monoclinic Ga2In2TeS5 (space group Cm) by rev-vdW-DF2 => threshold energy for strong absorption (10 per micrometer) 2.268 eV, 589 nm reflectivity 30.11 %, n(589 nm) 3.380, optical extinction coefficient at a wavelength of 589 nm 0.401, n(193 nm) 1.960, optical extinction coefficient at a wavelength of 193 nm 2.138
trigonal VAgK2Cl6 (space group P-3m1), neutral potassium monovacancy, relative to the pure elements, supercell of 30 atoms by DFT (r2SCAN) (remark: doubtful: the reference from which the result counts may be unsound) => defect formation enthalpy ΔH_f 3.63 eV
orthorhombic VTe4 (space group Cccm), neutral tellurium monovacancy, periodic cell with 30 atoms by N12-SX (remark: doubtful) => calculated highest occupied to lowest unoccupied eigenvalue gap 0.000 eV, total magnetization of the cell 4 μ_B, largest on-site spin moment 1.395 μ_B
Cd7ZnS7Te (space group R3m), In substituting for Cd (site 4 of 7), 1 in 21 by r²SCAN+D3(BJ) => calculated highest occupied to lowest unoccupied eigenvalue gap 0.000 eV
CaMgSn2P4O16 (space group C2/m) by DFT-PBEsol => calculated E_g 3.09 eV
Pd6S (space group P-31c), Ni substituting for Pd, 1 in 36 by hybrid DFT (HSE06) => mean density of states in a window of roughly ±0.4 eV centred on E_F 0.387 states/eV per atom
hexagonal TiSe2 (space group P63/mmc), 2D sheet, 1-layer-thick film by rev-vdW-DF2 (remark: doubtful) => WF 5.48 eV
Sr2AlO4 (space group I4/mmm), (100) surface, 9.4 Å film by hybrid DFT (HSE06) (remark: doubtful: it includes the strain energy of another functional's geometry) => surface energy 0.90 J/m2
PtZr2Ge, (010) slab, ~8 Å thick, indexed on the ordered crystal's axes, outermost Pt replaced by Ag by hybrid DFT (HSE06) => calculated E_g 0.00 eV
hexagonal Ti2WC2Si (space group P63/mmc) by HSE12s => mean density of states in a window of roughly ±0.4 eV centred on E_F 0.360 states/eV per atom
tetragonal MnSr2S2F2 (space group P-4m2), neutral manganese antisite on the strontium site, periodic cell with 28 atoms by MS1 => total magnetization of the cell 5 μ_B, largest on-site spin moment 4.612 μ_B
orthorhombic InBaSb (space group Pnma) by r²SCAN+D3(BJ)-ATM => atomic volume 36.5 A^3/atom
tetragonal PtCs2F4BrCl (space group I4mm) by PET-MAD-S 1.6+D3(BJ) (machine-learned potential) => formation energy per atom -2.11 eV/atom
hexagonal Co2P, gold atom occupying a cobalt lattice site (4-fold site), 1 out of 18 by PBEsol+DMFT => largest persistent d-electron local moment in the paramagnet 0.485 μ_B, largest instantaneous d-shell magnetic moment 1.457 μ_B
NbSn2 (space group I4/mmm), (100) surface, 9.1 Å film by HSEsol => WF 4.47 eV
hexagonal AlLa6Te2 (10-10) (space group P-62m), thickness t = 14.9 Å by DFT (r2SCAN) => avg. NN distance r_NN 3.223 Å, film thickness (nucleus to nucleus) 13.09 Å, minimum nearest-neighbour distance 3.089 Å